## amorphous Al2O3 with 7.2 OH per nm², reaction O-H* + BuCCH → O-(BuCCH·H)* (BuCCH = 1-hexyne), 1.11 nm² cell, gas at 10 Pa
transition-state theory on ωB97M-V//r2SCAN+rVV10 results
remark: r2SCAN+rVV10 missed its lab check on sticking probabilities; includes a surface proton's move; one patch of a glass that a learned potential made; other bonds change too; the slab has a lower form
Arrhenius parameter Ea for the rate constant from the adsorbed state at 250 °C: 1.63 eV
decadic logarithm of the rate coefficient in s⁻¹ for reaction out of the adsorbed state at 250 °C: -4.8
log10 of the backward rate constant (s⁻¹) at 250 °C: -0.7
log10(r_fwd / s⁻¹) per site at 250 °C, reverse reaction neglected: -9.7

## amorphous Si3N4 with 4.3 NH2 and 4.3 NH per nm², reaction N-H* + Ru(EtCp)2 → N-Ru(EtCp)* + EtCpH (Ru(EtCp)2 = bis(ethylcyclopentadienyl)ruthenium) at a full inhibitor layer of pivalic acid (bound by tBuCOOH + NH2* → C5H9O2* + NH3; 3.4 per nm²), less one molecule per cell,, 1.16 nm² cell
HSE06-D3(BJ)//r2SCAN+rVV10 results
remark: not checked against measurements; its edge-sharing tetrahedra may be unusually reactive; one patch of a glass that a learned potential made; the slab has a lower form
ΔE, separated reactants → adsorbed products: 2.91 eV
energy of the separated products relative to the separated reactants: 2.36 eV

## gaseous Ni(OAc)2, name: bis(acetato)nickel
r2SCAN-D4//ωB97X-D3(BJ) results
remark: the singlet is spin-contaminated, so the true gap may differ much; a ground state's spin is unsure
S–T gap E_singlet − E_triplet (without ZPVE): -0.06 eV

## cubic GaSb, arsenic in an interstitial position (As_i)
r2SCAN+rVV10 with HSE06 band edges results
remark: a lower state may be missing
most positive thermodynamically stable charge state: 1 e
q_min (lowest stable charge state): -1 e